{"formula": "AlGa4NP4", "sg": "#1", "case": "(001) biaxial strain, ε = -2.4%", "xc": "HSE06", "longest P bond length in the first coordination shell [Å]": 2.360, "εzz (z normal to the (001) plane) [%]": 1.785}